Computed values

At the PBEsol + Boltzmann transport with a constant mean free path level, Cu$_4$MgSn in F-43m, #216 (geometry optimized at the r²SCAN level) (remark: the same calculation in r2SCAN missed its lab check; the mean Hall coefficient's sign depends on the scattering that is assumed) shows an ordinary weak-field Hall coefficient at 295 K (negative if electron-like) of 3.67 ×10⁻¹⁰ m³/C.